Q: What does DFT-PBE give for ordered GaSb0.5As0.5 in P3m1 (P3m1 order with 38% unlike pairs) (remark: doubtful: it includes the strain energy of another functional's geometry)?
A: The energy relative to the P3m1 order with 25% unlike pairs is 1.213 meV/atom.